Simulation summary

formula, space group, method, result, measured
WO2, P42/mnm, r2SCAN+U, D_calc 10.23 g cm⁻³; decomposition energy (negative if stable) -7 meV atom⁻¹; density of states at the Fermi level 0.05 per eV per atom, "WO2 (monoclinic, P21/c): density 10.8 g/cm³ (298 K)"
tetragonal ScOs5Al7, I4mm, DFT (r2SCAN), D_calc 10.65 g cm⁻³; decomposition energy (negative if stable) 28 meV atom⁻¹; cohesive energy 5.94 eV per atom; density of states at the Fermi level 0.41 per eV per atom, -
rhombohedral NaLiIn2Te4, R-3m, r2SCAN+rVV10, D_calc 5.65 g cm⁻³; decomposition energy (negative if stable) 60 meV atom⁻¹; cohesive energy 2.94 eV per atom, -
rhombohedral Hf6Ga2Pb3C3, R-3m, DFT (r2SCAN), D_calc 11.64 g cm⁻³; decomposition energy (negative if stable) 36 meV atom⁻¹; cohesive energy 6.04 eV per atom; density of states at the Fermi level 0.26 per eV per atom, -